Simulation summary

Q: What does r²SCAN+rVV10 give for a neutral S vacancy defect (3-fold site) in ordered In0.5Al0.5S (space group Pnma) (32-atom cell)?
A: The average outward relaxation of the first-neighbor shell around the defect is -0.203 Å and the largest atomic shift in the host crystal is 0.269 Å.